1. monoclinic zirconium(IV) oxide (P2₁/c), pair made of O-site Cl and Zr-site Y, charge -1, spin 1/2, on the O site with 3 Zr at a mean 2.09 Å, about C1 symmetry, nucleus: Zr with 7 O at 2.06 to 2.29 Å, 3.11 Å from the atom with the most spin: DD-PBE0 on HSE06 geometries (remark: hardly checked against measurements for such a metal; the orbital term is left out, and may be large; the isotropic part lacks core polarization) axial hyperfine parameter b of ⁹¹Zr (defined by A∥ = a + 2b) -7.09 MHz